DFT results

At the PBE0-D3(BJ)//ωB97X-D3(BJ) level, the gas-phase dissociative ionization e⁻ + P(SiH3)2 → P(SiH3)⁺ (rearranged) + SiH3 + 2 e⁻ (remark: not checked against measurements) shows a thermochemical threshold energy at 0 K of 10.93 eV.
According to r2SCAN+rVV10, tricarbonyl(1,3-cyclohexadiene)ruthenium adsorbed on hydroxylated α-Al2O3(0001), with 15.3 bridging OH per nm² (coverage 0.73 per nm², intact) (remark: not checked against measurements) has an adsorption energy (negative if bound) of -0.78 eV.
At the transition-state theory on ωB97M-V//r2SCAN+rVV10 level, methoxo(methyl)bis(methylcyclopentadienyl)hafnium adsorbed on a full inhibitor layer of acetylacetone (enol) (bound by Hacac + OH* → C5H7O2* + H2O; 3.3 per nm²), less one molecule per cell, on amorphous HfO2 with 6.7 OH per nm² (1.19 nm² cell) (remark: not checked against measurements; one patch of a glass that a learned potential made; with estimated vibrations) shows a Arrhenius activation energy of molecular desorption (250 °C) of 0.87 eV, a log10 of the rate constant of molecular desorption in s⁻¹ (150 °C) of 8.4, a log10 of the rate constant of molecular desorption in s⁻¹ (250 °C) of 10.4 and a log10 of the rate constant of molecular desorption in s⁻¹ (350 °C) of 11.7.
At the rev-vdW-DF2 level, the surface reaction Si2H6* + F* → SiH3SiH2* + HF* on the Si-terminated (112) surface of tetragonal WSi2 (remark: this method missed its lab check) shows an activation barrier from the separately adsorbed reactants of 1.90 eV.
At the ωB97X-D3(BJ) level, gaseous YF2⁻ (singlet, anion of: yttrium difluoride) shows a Hirshfeld charge on the Y atom of -0.18 e and a Hirshfeld charge on each F atom of -0.41 e.
According to HSE06, an O atom (bonded to 2 Si at 1.59 to 1.60 Å with an angle of 147°; 5.8 Å into the amorphous SiO2 from the interface) in a stack of nitrided SiO2 on Si0.75Ge0.25(110) strained to Si (remark: one small model of the interface) has an intrinsic-atomic-orbital (IAO) charge of O (ground state) of -0.93 e.
At the scalar-relativistic ωB97M-V level, the scandium–tin neutral-atom pair in isolation (lowest electronic state found, spin-unrestricted) (remark: unlike r2SCAN's) shows a net number of unpaired spins (0.45 Å apart) of 1, a net number of unpaired spins (0.5 Å apart) of 1 and a net number of unpaired spins (2.4 Å apart) of 3.
According to PBE0-D3(BJ) on r2SCAN+rVV10 geometries, one N2 molecule in amorphous Si2N2O network (at one cell's lowest site, centred 2.62 Å from the nearest atom of the undisturbed glass, closest contact N to O 2.55 Å) (remark: not checked against measurements; a learned potential made the glass; for the intact gas, which may also react with the glass) has a solution energy (from the free gas, negative if bound) of 0.19 eV.
According to scalar-relativistic MP2, the chromium–lead neutral-atom pair in isolation (lowest electronic state found, relative to the separate atoms) (remark: not checked against measurements; lacks spin-orbit coupling, which matters here) has an interaction energy (1 Å apart) of 189.5 eV, an interaction energy (1.1 Å apart) of 126.2 eV, an interaction energy (1.2 Å apart) of 84.74 eV, an interaction energy (1.3 Å apart) of 56.57 eV, an interaction energy (1.4 Å apart) of 37.26 eV and an interaction energy (1.5 Å apart) of 25.33 eV.
At the scalar-relativistic r2SCAN level, the selenium–rubidium neutral-atom pair in isolation (lowest electronic state found, spin-unrestricted) shows an expectation value of S² (2.2 Å apart) of 0.76 and an expectation value of S² (2.4 Å apart) of 0.76.
At the B2GP-PLYP-D3(BJ)//ωB97X-D3(BJ) level, the electron-induced cleavage of a free Mn(CO)4 molecule into neutral Mn(CO)3, the CO⁺ fragment ion and 2 outgoing electrons (remark: not checked against measurements; the double hybrid and the other functionals disagree; a ground state's spin is unsure; spin-contaminated) shows a thermochemical threshold energy at 0 K of 16.20 eV.
According to a collision-limit estimate on r2SCAN-D4//PBE0-D3(BJ), the gas-phase reaction W(nPr)F5 → WF5 + nPr (remark: not checked against measurements) has a log10 of an upper bound on the high-pressure rate constant in s⁻¹ (200 °C) of -1.8, a log10 of an upper bound on the high-pressure rate constant in s⁻¹ (300 °C) of 2.1 and a log10 of an upper bound on the high-pressure rate constant in s⁻¹ (400 °C) of 4.9.
At the PBEsol + Boltzmann transport with a constant relaxation time level, LaTe3 (Cmcm, orthorhombic) (r2SCAN structure, axes a < c < b) (remark: the same calculation in r2SCAN missed its lab check on Hall coefficients for a constant mean free path; without dispersion, so weakly bound layers or chains may lie too far apart; may not be converged; so anisotropic that a polycrystal's value can lie far from the mean; numerically unsure, as it hardly conducts in one direction) shows an ordinary weak-field Hall coefficient at 295 K (negative if electron-like) (field along a) of -3.53 ×10⁻¹⁰ m³/C, an ordinary weak-field Hall coefficient at 295 K (negative if electron-like) (field along b) of 0.471 ×10⁻¹⁰ m³/C, an ordinary weak-field Hall coefficient at 295 K (negative if electron-like) (field along c) of -4.64 ×10⁻¹⁰ m³/C and an ordinary weak-field Hall coefficient at 295 K (negative if electron-like) (averaged over directions) of -2.57 ×10⁻¹⁰ m³/C.
According to ωB97M-V//ωB97X-D3(BJ), gaseous PtI2 (name: platinum diiodide) (remark: the singlet is spin-contaminated, so the true gap is probably about twice this) has an electronic energy of the singlet relative to the triplet of 0.22 eV.
According to rev-vdW-DF2, Mo(CH3C(CH2)(CH3)N)((CH3)3CN)(N(CH3)2)2 adsorbed on Si-terminated Mo3Si(110) (remark: this method missed its lab check) has a formation energy (against Mo(s), CH4(g), NH3(g) and H2(g)) of 7.39 eV.
According to PW6B95-D3(BJ) on a saddle from the learned potential OrbMol-v2, the gas-phase insertion reaction of SiCl2 with AlF3 giving Al(SiCl2F)F2 (remark: not checked against measurements; DFT didn't confirm this saddle) has a transition-state electronic energy relative to the separated reactants (singlet path, step 2 of 2) of -67.6 kJ/mol.
According to a collision-limit estimate on ωB97M-V//PBE0-D3(BJ), the gas-phase reaction Ga(acnac)3 → Ga(acnac)2 + acnac (acnac: 4-methylamino-3-penten-2-onato) (remark: not checked against measurements; the program warned about an electronic state) has a log10 of an upper bound on the high-pressure rate constant in s⁻¹ (200 °C) of -22.1, a log10 of an upper bound on the high-pressure rate constant in s⁻¹ (300 °C) of -14.4 and a log10 of an upper bound on the high-pressure rate constant in s⁻¹ (400 °C) of -8.9.
At the RPBE//rev-vdW-DF2 level, the reaction Al(iPr-amd)(C2H5)* → Al(C2H5)* + iPr-amd* on Al/Ni-terminated NiAl(110) (iPr-amd: N,N'-diisopropylacetamidinate) shows an activation barrier from the adsorbed reactant of 1.28 eV.
According to RPBE//rev-vdW-DF2, an overlayer of CH3O on Si-terminated TaSi2(10-12) (1.53 nm² cell) (remark: not checked against measurements; the surface itself rearranges; lies above a mixture of thinner and denser layers in rev-vdW-DF2) has a mean formation energy per adsorbate (7.9 per nm², against CH4(g), H2O(g) and H2(g)) of 1.02 eV.
At the B3LYP-D4/C-PCM level, Si-Ge bond oxidation by H2O2 + HF in water (SiGe, cluster model Si(GeH3)(OH)2-GeH3) (3 further explicit waters, etchant at 1 mol/L, its parts already together, multistep oxidation) (remark: this method missed its lab check; ωB97M-V's barriers for Ge and SiGe are far above those from measured etch rates) shows a Gibbs energy rise at 25 °C (between the two points that set ωB97M-V's barrier) of 69.1 kJ/mol.
At the B2GP-PLYP-D3(BJ)//ωB97X-D3(BJ) level, the gas-phase dissociative electron attachment e⁻ + SiH3(NsBu2) → SiH2(NsBu2) + H⁻ (remark: not checked against measurements) shows a thermochemical threshold energy at 0 K of 3.17 eV.
At the r2SCAN level, an O atom (neighbours Ga at 1.86 Å (which has 4 O), In at 2.09 Å (4 O), In at 2.37 Å (6 O), In at 2.43 Å (6 O); 3.34 Å from the defect) at an O vacancy (charge +1; the missing O was bonded to 4 In; nearest metals In at 2.0 Å, In at 2.4 Å, In at 2.6 Å, In at 2.6 Å and Zn at 3.3 Å) in In-Ga-Zn oxide (amorphous, 5:1:3 metal atomic ratio) (remark: a learned potential made the glass; it may ionize in a larger cell) shows a net s spin on the atom (in its PAW sphere) of 0.006 electrons and a net p spin on the atom (in its PAW sphere) of 0.057 electrons.
According to r2SCAN, an O atom (bonded to 1 In and 2 Ga; 2.92 Å from the defect) at an O vacancy holding two H (charge 0; as two H on metals; the missing O was bonded to 2 In and 2 Zn; nearest metals Zn at 1.8 Å, Zn at 2.0 Å, In at 2.2 Å, Ga at 3.4 Å and Ga at 3.5 Å) in amorphous InGaZnO4 (cooled at 270 K/ps) (remark: such values missed their lab check; a learned potential made the glass; includes a lasting rearrangement of the glass) has a quadrupole coupling C_Q of ¹⁷O of 4.65 MHz and a field-gradient asymmetry η of 0.29.
According to ωB97M-V/SMD//B3LYP-D4 with no outer waters, the aqueous species Mn(H2O)6³⁺ (octahedral, quintet) has a HOMO energy of -11.719 eV, a LUMO energy (may be a diffuse state) of -2.936 eV, a continuum solvation energy of -1987.3 kJ/mol and a dipole moment (about the center of mass) of 3.14 D.